Computed values

MACE-MPA-0 (machine-learned potential) gives TiV2WN2 (titanium vanadium tungsten nitride) (space group Imm2, No. 44) an atomic volume of 11 Å³/atom.
DFT-LDA gives the (100) surface of trititanium aluminide (Ti3Al) (space group Pmmn, No. 59) (9.2 Å film) a mean density of states in a window of roughly ±0.2 eV centred on EF of 1.317 states/eV per atom.
HSE06 hybrid DFT gives a Pb_Na center (site 3 of 3) in Na3InCl6 (sodium indium chloride) (space group R3, No. 146) (1 in 9) a ΔE_sub of 2.9 eV.
r2SCAN meta-GGA predicts that Ni3Cu5 intermetallic (space group Cmmm, No. 65) has a calculated band gap of 0.0 eV.